| Formula | Space group | System | Theory | Remark | Result |
|---|---|---|---|---|---|
| reaction of liquid water with GeH(SiH₃)(OH)-H (a cluster model of SiGe) that breaks the Ge-H bond | - | 3 additional explicit water molecules, pure water, direct pathway without an adduct | ωB97M-V/C-PCM//B3LYP-D4 | this method missed its lab check; ωB97M-V's barriers for Ge and SiGe are far above those from measured etch rates | Δ‡G at 25 °C (greatest increase from the reactants or any preceding local minimum) 170.7 kJ/mol; log10 of the reaction rate per bond in 1/s from the Eyring equation for pure water at 25 °C -17.1 |
| free-standing (100) film of 6 cation layers cut from body-centred tetragonal (P42/mnm) GaN | - | 2×1 slab with HF adsorbed on both sides, 2 per 35 Å² on each, indexed to a 5.5 × 5.5 × 3.2 Å cell | LDA on r2SCAN+rVV10 geometries | not checked against measurements; sensitive to the arrangement of H | magnitude of the vacuum-level step across the film 0.00 eV |
| monoclinic HfO2 | P21/c | Si on Hf's site, charge -1, C1 symmetry | RPBE at r2SCAN's lattice | - | average distance between the defect Si atom and 3 neighboring O atoms 1.705 Å |
| diamond-cubic Ge | Fd-3m | Ru on Ge's site | r2SCAN with HSE06 band edges | an unsure finite-size correction; unreliable, as a larger cell changes the relaxation energy greatly; this method missed its lab check on levels | average phonon energy for hole capture in charge state -1 21 meV |
| monoclinic (P21/c) ZrO2 with Y on 6.25% of the cation sites, Gd on 6.25% of the cation sites and compensating vacancies on 3.12% of the O sites | - | stress-free, one quasi-random Zr28Y2Gd2O62 cell | HSE06 | not checked against measurements | average ion-clamped dielectric constant ε∞ 4.37 |
| amorphous SiO₂ with a surface OH density of 4.1 nm⁻² | - | Si atom (in C4H12NSi; bonded to 2 H and N, and to O of the surface) of the adsorbed product of the step O-H* + SiH2(NEt2)2 → O-SiH2(NEt2)* + HNEt2, θ = 0.69 nm⁻² | r2SCAN ΔSCF on r2SCAN+rVV10 geometries | its lab check passed, but had no case like this; one small patch, and a learned potential made the glass; the surface is metastable, as it has a lower form; the product may have lower forms | binding energy Eb of the silicon 2p3/2 level with respect to the vacuum level of the surface without adsorbates (calibrated to one measured line) 107.44 eV; ΔBE(Si 2p3/2) vs. the substrate peak -1.42 eV; initial-state term of ΔEB(Si 2p3/2) relative to the substrate line -1.34 eV; Si 2p3/2 core-level shift from the substrate line (final-state part only) -0.08 eV |
| bare W(110) surface | - | surface W atom (bonded to 10 W, and to C of the adsorbate; level with the adsorbate-free surface's top heavy atom; one of 2 alike) beside reacted HfCp2Me2 (split into C10H10Hf (on W) and 2 × CH3 (on W)), θ = 0.88 nm⁻² | RPBE ΔSCF on r2SCAN+rVV10 geometries | its lab check passed, but had no case like this; other products may be lower | BE(W 4f7/2) relative to the Fermi edge with single-line experimental calibration 31.16 eV; ΔBE(W 4f7/2) vs. the substrate peak -0.23 eV |
| reaction TiCpCl3* + H* → TiCpCl2* + HCl* on Si-terminated C49-TiSi2(021) (axes a < c < b) | - | - | harmonic transition-state theory on r2SCAN+rVV10//rev-vdW-DF2 | the same calculation in rev-vdW-DF2 missed its lab check on barriers; only an estimate, as no saddle converged | log10(kf/s⁻¹) at 200 °C, per site at unit coverages -0.1; log10(kf/s⁻¹) at 300 °C, per site at unit coverages 2.2; log10(kf/s⁻¹) at 400 °C, per site at unit coverages 3.8 |
| the second intermediate in the aqueous cleavage of the Si-N bond of Si(NHSiH3)(OSiH3)(OH)-NHSiH3 (a cluster model of silicon oxynitride) by water (helped by H3PO4) | - | 3 further explicit waters, etchant at 1 mol/L, associative path; at this point: adduct | ωB97M-V/SMD//B3LYP-D4 | - | Wiberg bond order between the central Si and the leaving N 0.37; IAO charge on the central Si atom 1.80 e; IAO atomic charge on the departing N atom -0.93 e |
| CH3CHCHC(CH3)O adsorbed on Si-terminated CoSi2(111) | - | - | r2SCAN+rVV10//rev-vdW-DF2 | the same calculation in rev-vdW-DF2 missed its lab check | binding energy to the surface (negative if bound) -2.07 eV; formation energy referenced to gas-phase CH₄, H₂O and H₂ 4.01 eV |
| bimolecular gas-phase exchange MoCl₄ + SiH₂I₂ → MoCl₃I + SiH₂ClI | - | - | ωB97X-D3(BJ) | - | ΔrS(298 K, 1 bar) 13.8 J/(mol K); ΔZPVE from reactants to products 0.9 kJ/mol |
| aqueous cleavage of the Si-Si bond of SiH3-SiH3 (a cluster model of silicon) by water | - | 3 additional explicit water molecules, pure water, direct pathway without an adduct | ωB97M-V/C-PCM//B3LYP-D4 | this method missed its lab check; the change with temperature is unreliable | log10 of the reaction rate per bond in 1/s from the Eyring equation for pure water at 80 °C -9.5; log10 of the reaction rate per bond in 1/s from the Eyring equation for pure water at 160 °C -6.7 |
| amorphous 4:2:3 indium-gallium-zinc oxide | - | O atom (bonded to 1 In, 1 Ga and 1 Zn; 2.95 Å from the defect) at an O vacancy holding two H (charge +2; as one H on metal and a hydroxyl; the missing O was bonded to 3 In and 1 Zn; nearest metals In at 2.0 Å, Zn at 2.1 Å, In at 2.3 Å, In at 2.7 Å and Ga at 3.1 Å) | r²SCAN | not checked against measurements; a learned potential made the glass; without the cell's charged background, about 0.2 eV higher per unit of positive charge; with the core hole its sign may differ | ΔEB(O 1s, initial state) with respect to the pristine-film O average 0.05 eV; initial-state contribution to the O 1s binding energy shift, referenced to the same atom with no defect present -0.06 eV |
| isolated neutral O–Na atom pair | - | zero of energy at infinitely separated atoms, lowest electronic state obtained | scalar-relativistic LDA | not checked against measurements | potential energy of interaction with the atoms 0.7 Å apart 73.52 eV; potential energy of interaction with the atoms 0.8 Å apart 44.75 eV; potential energy of interaction with the atoms 0.9 Å apart 28.87 eV; potential energy of interaction with the atoms 1 Å apart 19.36 eV; potential energy of interaction with the atoms 1.1 Å apart 12.50 eV; potential energy of interaction with the atoms 1.2 Å apart 7.024 eV |
| the reaction CHCCHCHCC* + O* → CCCHCHCC* + OH* on Mo(111) | - | - | optB88-vdW//rev-vdW-DF2 | the same calculation in rev-vdW-DF2 missed its lab check | activation barrier with respect to the separately adsorbed reactants 1.31 eV |
| HCOO adsorbed on the Rh(111) surface with 1.9 preadsorbed Cp ligands per nm² | - | A = 1.57 nm² | rev-vdW-DF2 | this method missed its lab check on clean surfaces; the clean surface's cell may differ in width | shift in adsorption energy vs. the clean surface (positive if weaker) -0.11 eV |